Computed values

Calculations on FePtNi₅ (R3m, No. 160) with EAM (force field) yield a VRH shear modulus G of 63.53 GPa, a Young's modulus (Voigt–Reuss–Hill average) of 169.2 GPa, an elastic stiffness coefficient c11 of 277.7 GPa, an elastic stiffness coefficient c12 of 126.9 GPa, an elastic stiffness coefficient c13 of 101.0 GPa and an elastic stiffness coefficient c33 of 295.0 GPa.